First-principles data

Compound	Space group	Functional	V/N [Å³/atom]
Cd4Al2AsPN8	Pm	DFT-LDA	12